| Compound | Symmetry | lab value | Theory | Result |
|---|---|---|---|---|
| EuZr$_{4}$S$_{5}$ | P6$_{3}$/mmc | - | r2SCAN | mass density 5.95 g/cm3; energy relative to competing phases 83 meV atom⁻¹; cohesive energy E$_{c}$ 5.87 eV per atom; DOS at the Fermi level 0.07 per eV per atom |
| MnReCl6 | R-3 | - | r2SCAN+U | mass density 4.15 g/cm3; energy relative to competing phases 58 meV atom⁻¹ |
| FeOsCl$_{8}$ | Immm | - | r2SCAN+U+rVV10 | mass density 3.72 g/cm3; energy relative to competing phases 59 meV atom⁻¹ |
| thallium nitrite (TlNO$_{2}$) | Amm2 | TlNO2 (Pm-3m): density = 5.7 g/cm³ (298 K) | r2SCAN+rVV10 | mass density 6.44 g/cm3; energy relative to competing phases 165 meV atom⁻¹; cohesive energy E$_{c}$ 3.67 eV per atom |